{"compound": "molecular N2 at an interstitial site in a-In-Zn-O (In:Zn atomic ratio 2:1)", "system": "mean over near-void sites", "method": "DFT-r2SCAN", "remark": "a learned potential made the glass; not checked against measurements; a lower hop is often missed; one hop doesn't show how mobile it is", "lowest single-hop barrier (charge 0, N2 moves to another place) [eV]": 1.35}
{"compound": "clean Pd(111)", "system": "C atom (bonded to H and 2 C, and to 2 Pd of the surface) of intact adsorbed Ru(EtCp)2, surface coverage 0.95 nm⁻²", "method": "PBEsol ΔSCF on r2SCAN+rVV10 geometries", "remark": "not checked against measurements; partly dissociated, with a bond stretched by over 18%", "core-level C 1s binding-energy shift (relative to C bonded to H, 2 C and Ru in gaseous Ru(EtCp)2, 1.43, 1.43 and 2.18 Å from its heavy neighbours, after adding the adsorbate-free surface's work function) [eV]": -0.28}